{"formula": "Mg2Ag6Ga3", "sg": "P-1, No. 2", "xc": "r2SCAN", "energy of formation [eV per atom]": -0.06}
{"formula": "BaPbO3", "sg": "Imma", "case": "(001) surface", "xc": "r2SCAN", "surface energy [J/m²]": 0.97}